Calculated properties

HSEsol+SOC run on Y2PtSi, (001) thin film, approximately 7 Å thick, indexed in the ordered unit cell, with Lu on the outermost Y sites finished: work function φ = 2.88 eV
HISS run on Co2P2O7 (P21/c) (remark: not the ground state) finished: calculated electronic band gap = 6.28 eV
PBEsol run on Au8Ag (I4/mmm, No. 139) finished: average DOS within approximately ±0.2 eV of the Fermi level = 0.285 states/eV per atom
MACE-MPA-0+D3(BJ) (machine-learned potential) run on InAl2GaP3Sb (Pm) finished: bulk elastic modulus = 77 GPa
r²SCAN+SOC run on beta-MoGe2(1 0 0) slab, 4.9 Å thick film finished: surface energy σ = 1.81 J m-2
PBEsol run on InGa5N6(1 0 0) slab (C2, No. 5), 9.7 Å thick film finished: electron affinity = 4.62 eV
r2SCAN run on MgCdZn8Te10 (P1, No. 1), neutral H_i, 40-atom supercell, referenced to the pure elements (remark: doubtful) finished: formation enthalpy = 2.13 eV
HISS run on La6Pd13Zn4 (Im-3m), In substituting for Pd (6-fold site), 1 in 26 finished: average DOS within approximately ±0.4 eV of the Fermi level = 0.287 states/eV per atom
PET-OMAD-S (machine-learned potential) run on Sc2ZnAl3 (R-3m, No. 166) finished: atomic volume = 17.3 A^3/atom
HSE06 run on SrLaPt2P2 (P63/mmc, No. 194), neutral Va_La, 36 atoms per supercell finished: average DOS within approximately ±0.4 eV of the Fermi level = 0.267 states/eV per atom
PBEsol run on VPd2Cu (P4/mmm, No. 123) finished: elastic stiffness constant C33 = 267.6 GPa, elastic stiffness constant C44 = 111.9 GPa, polycrystalline Poisson's ratio ν (Hill average) = 0.320, polycrystalline P-wave velocity = 5.510 km/s, v_t (polycrystal) = 2.836 km/s, Debye temperature from elastic wave velocities = 398.8 K
r2SCAN run on YCuIn5 (P4/mmm), neutral In-on-Y antisite, 28-atom cell finished: average displacement of first-nearest-neighbor atoms away from the defect site = -0.033 Å, largest host-atom relaxation distance = 0.090 Å